DFT results

With r2SCAN+rVV10, we obtain for a nanosheet of Sn4PtS3Se7 in Cm (1 ML) (remark: doubtful) an electron effective mass m* of 0.44 m₀.
Calculations on a nanosheet of CaTlI3 in P2_1/m (2-layer stack) with rVV10 (remark: doubtful) yield an electron effective mass m* of 1.19 m₀.
With r2SCAN, we obtain for BeHg2PbS4 in P-42m an electron effective mass m* of 0.27 m₀.
Calculations on CsRbKCdF5 in Imm2 with LDA yield an electron effective mass m* of 0.47 m₀.
With PBEsol, we obtain for Cd4TeSe3 in P-43m an electron effective mass m* of 0.04 m₀.
With r2SCAN+D3(BJ), we obtain for a nanosheet of AsSeCl in C2/m (1 ML) an electron effective mass m* of 0.55 m₀.
With r2SCAN, we obtain for Y4ScGa3C4O4 in Pm an electron effective mass m* of 0.48 m₀.
With r2SCAN, we obtain for CuCd2GaTe3S in Cm an electron effective mass m* of 0.09 m₀.
With r2SCAN, we obtain for Ge4Sn2STe5 in Cm (remark: doubtful) an electron effective mass m* of 0.23 m₀.
Calculations on a nanosheet of Ga2Se3 in C2/m (1 ML) with rVV10 yield an electron effective mass m* of 0.19 m₀.
With r2SCAN+D3(BJ), we obtain for CsKS in P4/nmm an electron effective mass m* of 0.32 m₀.
With r2SCAN, we obtain for K2HOCl in P21/m an electron effective mass m* of 0.47 m₀.
With LDA, we obtain for RbGaF3 in P-1 an electron effective mass m* of 0.99 m₀.
With r2SCAN, we obtain for rhombohedral LaGaO3 in R-3c an electron effective mass m* of 0.48 m₀.
With LDA, we obtain for As4O2Se3S in Cm an electron effective mass m* of 0.38 m₀.
Calculations on AgCdGaTe2Se in Cc with r2SCAN yield an electron effective mass m* of 0.07 m₀.
Calculations on CsLiCu2Br4 in I222 with PBEsol yield an electron effective mass m* of 0.54 m₀.
With PBEsol, we obtain for Cd8Zn2SeS7Te2 in C2 an electron effective mass m* of 0.08 m₀.
With r2SCAN, we obtain for B3PAsSb in Cm an electron effective mass m* of 0.29 m₀.
Calculations on a nanosheet of beta-As2Te3 in R-3m (3-layer stack) with PBEsol+D3 yield an electron effective mass m* of 0.05 m₀.
Calculations on Au4Mg2SiGeS6Se2 in Cm with r2SCAN yield an electron effective mass m* of 0.53 m₀.
With optPBE-vdW, we obtain for CoAsP in P21/c (remark: doubtful) an electron effective mass m* of 1.11 m₀.
With rVV10, we obtain for a nanosheet of In2Po5 in C2/m (2-layer stack) an electron effective mass m* of 0.15 m₀.
With PBEsol, we obtain for Y4N2SSe2 in C2/m an electron effective mass m* of 0.68 m₀.